Simulation summary

Compound	Space group	Case	Theory	Remark	Result
Hg<sub>2</sub>SeTe	R3m	+4.5% biaxial strain in the (11-20) plane, other dimensions held	r2SCAN	-	calculated bandgap energy 0.0 eV
NaLi<sub>2</sub>MoF<sub>6</sub>	R-3	-3% uniaxial strain along [0001]	r2SCAN	-	volume 12 A^3/atom
FePt2Ni	P4/mmm	-1.5% uniaxial strain along [001]	EAM (force field)	-	E(ε) − E(0) 0.472 meV atom⁻¹; uniaxial stress (tension positive) -0.747 GPa
Mo<sub>2</sub>RuNi	P4/mmm	-	BLYP	-	formation energy per atom 0.0 eV per atom
V<sub>3</sub>Cr<sub>4</sub>W<sub>5</sub>	Imm2	-	PBEsol	-	longitudinal sound velocity v<sub>l</sub> (polycrystalline) 5.753 km s⁻¹; isotropic aggregate V<sub>S</sub> 3.011 km s⁻¹; Debye temperature from elastic constants 420.6 K
B4CO4	I-4	-	PBEsol	-	formation energy per atom -1.8 eV per atom
Sc2MnAuC	P4/mmm	-	AM05	not the ground state	average DOS within approximately ±0.2 eV of the Fermi level 0.755 states/eV per atom; degree of spin polarisation around E<sub>F</sub> -18.86 %; largest local spin magnetic moment μ<sub>spin</sub> 2.600 μB
Sr<sub>2</sub>MgSe<sub>3</sub>	Immm	-	r2SCAN	-	hole effective mass (harmonic mean over directions) 0.478 m_e; median optical excitation energy 6.268 eV